Calculated properties

With DFT (r2SCAN), we obtain for NaAgBr2 (P3m1) (on the lattice of NaAgCl2) a m_e* of 0.30 m₀.